First-principles data

r2SCAN + Landauer transport predicts that Ni_Sc substitution at the Σ5 (310)[001] STGB in Cu3Au-type Al₃Sc (solute coverage 0.95 atoms/nm²) (remark: this method missed its lab check on pure metals' clean boundaries; may not be converged) has an excess specific resistance relative to the clean boundary of 0.3 fΩ m², a Sharvin-corrected specific resistance of 2.09 fΩ m², a 1 − T̄ (T̄ = mean electron transmission probability) of 54.8 % and a G/A (Landauer) of 0.2619 ×10¹⁵ S/m².